According to PET-OMat-S (machine-learned potential), a neutral vacancy on the Ir sublattice (V_Ir) (4-fold site) in intermetallic CaIr2Sn2 (P4/nmm, #129) (30-atom cell, from the pure elements) has a formation energy of 0.39 eV.
According to mTASK, a neutral vacancy on the Pb sublattice (V_Pb) (site 3 of 3) in ordered PbS0.625Se0.375 (P2/m, #10) (32-atom cell) has a calculated widest gap near the Fermi level of 1.609 eV and a calculated gap between filled and empty levels of 0.000 eV.
According to DFT (LDA), RbCs3Ge2Cl6Br2 (Amm2, #38) (remark: doubtful: it includes the strain energy of another functional's geometry) has an energy of mixing from Cs2GeCl3Br and Rb2GeCl3Br in the I4mm structure of 2.266 meV/atom.
At the DFT-PBEsol level, the (110) surface of ZrTi4Mn (C2/m) (7.8 Å film) (remark: doubtful: the cells may differ in a second way, such as a distortion that only some of them made, so their differences needn't come from the stated change) shows a work function of 3.84 eV.
According to r2SCAN+rVV10, a neutral Ti-on-La antisite defect (Ti_La) in LaYTiO5 (lanthanum yttrium titanium oxide) (P1, #1) (32-atom cell) has a net spin moment of the cell of 1 μB and a largest spin moment on one atom of 0.444 μB.
According to HSEsol, the intermetallic SrRuGa(101) surface (P4/nmm, #129) (3.8 Å film) has a density of states within about 0.2 eV of the Fermi level of 0.319 states/eV per atom.
At the DFT-PBEsol level, the intermetallic Y3Au4Ga2(001) surface (C2/m, #12) (7.7 Å film) shows a work function of 4.04 eV.
According to GAM, a neutral Au vacancy in Rb2KAu3Bi2 (R-3m) (32-atom cell, from the pure elements) (remark: doubtful: it includes the strain energy of another functional's geometry) has a formation energy of 0.62 eV.